Computed values

crystal; method; remark; hopping barrier along the easiest diffusion direction [eV]
single Mo adatom on the Cu(111) surface alloy with 25 at.% Al in the outermost layer; r2SCAN+rVV10; "not checked against measurements; the added element's arrangement is assumed"; 0.174
lone Ir adatom on a single pseudomorphic Ir layer supported on Ru(0001); RPBE; "not checked against measurements; the added element's arrangement is assumed"; 0.354